Relaxed structures from a DFT study of the gas-phase protolysis ScCl3 + CH3CH2OH → Sc(CH3CH2O)Cl2 + HCl

They can include metastable forms and fragments. Learned potentials proposed many of the starting structures.

A free molecule (2 C, 2 Cl, 5 H, 1 O and 1 Sc atoms, singlet), relaxed in ωB97X-D3(BJ):
11
pbc="F F F"
Sc -0.232 1.168 2.026
C -0.287 -1.114 -1.213
H -1.334 -0.776 -1.228
H -0.038 -1.522 -2.206
H -0.197 -1.927 -0.475
C 0.644 0.035 -0.863
H 0.567 0.839 -1.615
H 1.696 -0.303 -0.851
O 0.333 0.576 0.402
Cl 1.263 2.27 3.393
Cl -2.415 0.753 2.629

The reactants' complex (2 C, 3 Cl, 6 H, 1 O and 1 Sc atoms, singlet), relaxed in ωB97X-D3(BJ):
13
pbc="F F F"
Sc -0.243 -1.163 1.627
Cl 0.09 0.564 3.096
Cl -2.122 -2.469 1.878
Cl 1.648 -2.227 0.87
C 0.84 1.218 -0.563
H 1.41 1.76 -1.332
H 1.557 0.613 0.015
H 0.368 1.951 0.107
C -0.198 0.347 -1.234
H -0.899 0.942 -1.838
H 0.266 -0.428 -1.865
O -0.976 -0.322 -0.197
H -1.741 -0.786 -0.563
